CdZn2STe2 (C222), neutral Te-on-Cd antisite defect (TeCd), 24-atom cell, from the pure elements | hybrid DFT (HSE06) (remark: doubtful: it includes the strain energy of another functional's geometry) | ΔE_f 2.47 eV
Cr2GaC (R-3m) | hybrid DFT (HSE06) (remark: doubtful: it includes the strain energy of another functional's geometry) | E_f 0.21 eV per atom
CdHg4Zn3Te8 (Cm) | hybrid DFT (HSE06) | calculated width of the largest electronic gap close to E_F 0.634 eV | calculated HOMO-LUMO energy gap ΔE_HL 0.634 eV
Y2C3N6 (C2/m), substitutional Ga impurity at the C site (GaC) (site 1 of 2), 1 in 9 | DFT-PBEsol | total magnetic moment per cell 1 μ_B | maximum atom-resolved spin moment 0.238 μ_B
FrVTe2(001) surface (C2/c), 11.3 Å film | v2-sregTM (remark: doubtful: the cell's symmetry or starting geometry may have kept it from a lower structure) | calculated VBM–CBM gap 0.00 eV
CaAg2Ga2(100) surface (P4/nmm), 4.3 Å film | hybrid DFT (HSE06) | WF 3.90 eV
InBi2Te4 (R-3m), atomically thin sheet, 1 layer | SCAN+rVV10 | D(E) averaged from about 0.2 eV below to about 0.2 eV above E_F 0.509 states/eV per atom
Hf3RhCu2Al3 (P31m) | DFT (r2SCAN) | lattice parameter a 6.481 angstrom | lattice parameter c 4.046 angstrom
BeHfSi (P63/mmc), (11-20) surface, 3.7 Å film | DFT (LDA) | WF 4.48 eV
Li2HfCl6 (R-3), sheet, 3 layers | HSE06+D3 | calculated VBM–CBM gap 5.63 eV
FeSeS(001) surface (P213), 13.8 Å film | hybrid DFT (HSE06) | surface energy σ 0.92 J/m2
TaMo (P4mm), neutral N interstitial, 24-atom cell | DFT (r2SCAN) | D(E) averaged from about 0.4 eV below to about 0.4 eV above E_F 0.522 states/eV per atom